formula; space group; system; method; HSE06 hybrid-functional diffusion barrier of lithium vacancies along the easiest route [eV]
FeLi2O2; Immm, #71; ion: Li, by: vacancy, directions: 1; a search for hops corrected in HSE06 (with a learned potential, which alone relaxed some or all structures); 0.34